monoclinic hafnium(IV) oxide [P21/c, No. 14], substitutional In impurity at the Hf site adjacent to a Cu interstitial (In_{Hf}–Cu_{i}), charge +1, spin 1/2, about C1 symmetry, nucleus: Hf with 7 O at 2.04 to 2.25 Å, 3.78 Å from the atom with the most spin
functional: DD-PBE0 on HSE06 geometries
remark: hardly checked against measurements for such a metal; the isotropic part lacks core polarization
isotropic hyperfine coupling constant of ¹⁷⁷Hf: 3.07 MHz
axial part (A∥ − A_iso)/2 of the ¹⁷⁷Hf hyperfine tensor: 0.75 MHz